C$_{6}$H$_{2}$BrF$_{3}$ (Pc, monoclinic)
functional: r2SCAN+rVV10
energy offset between the first and second valence bands: 0.00 eV

NaAlUO$_{5}$ (C2/c, monoclinic)
functional: r2SCAN
energy offset between the first and second valence bands: 0.01 eV

Ti$_{3}$Pd$_{4}$As$_{4}$ (I$\bar{4}$2m, tetragonal)
functional: r2SCAN
energy offset between the first and second valence bands: 0.00 eV

Ag$_{3}$RhF$_{6}$ (C2/m, monoclinic)
functional: r2SCAN
energy offset between the first and second valence bands: 0.03 eV

K$_{2}$MgSi$_{3}$O$_{8}$ (P1, triclinic)
functional: r2SCAN
energy offset between the first and second valence bands: 0.10 eV

C$_{5}$H$_{3}$NI$_{2}$ (Fmm2, orthorhombic)
functional: r2SCAN+rVV10
energy offset between the first and second valence bands: 0.85 eV

HfGeO$_{4}$ (I4$_{1}$/amd, tetragonal)
functional: r2SCAN
energy offset between the first and second valence bands: 0.06 eV

stannite Ag$_{2}$CdSnS$_{4}$
functional: r2SCAN+rVV10
energy offset between the first and second valence bands: 0.00 eV

BaAg$_{2}$SiO$_{4}$ (I$\bar{4}$2m, tetragonal)
functional: r2SCAN
energy offset between the first and second valence bands: 1.05 eV

GaGeAsSe (P3m1, trigonal)
functional: r2SCAN+rVV10
energy offset between the first and second valence bands: 0.89 eV

C$_{18}$H$_{8}$BrClF$_{2}$O$_{3}$ (P$\bar{1}$, triclinic)
functional: r2SCAN+rVV10
energy offset between the first and second valence bands: 0.00 eV

CaCuSF (P4/nmm, tetragonal)
functional: r2SCAN
energy offset between the first and second valence bands: 0.00 eV